Calculated properties

crystal  space group  functional  mean density of states in a window of roughly ±0.4 eV centred on EF [states/eV per atom]
IrLa2Ca  R3m, rhombohedral  optB88-vdW  1.060